First-principles data

| formula | space group | case | theory | separation of the gallium–arsenic neighbours most extended by the load when sheared to 38.5% strain [Å] | separation of the gallium–arsenic neighbours most extended by the load when sheared to 42% strain [Å] |
|---|---|---|---|---|---|
| GaAs (gallium arsenide) | F-43m | ordered alloy with B substituting for 1 of 8 Ga atoms, neutral Ga7BAs8 supercell, space group F-43m, (111)[11-2] shear, all other stress components relaxed | DFT-r2SCAN | 2.759 | 2.817 |